Calculated properties

BaBi2Al2O7 [R32] was studied in DFT-r2SCAN, where its energy separation between the two highest valence bands equals 0.00 eV.
AlSr2GeAs [P2_1/m, no. 11] was studied in r²SCAN+rVV10, where its energy separation between the two highest valence bands equals 0.48 eV.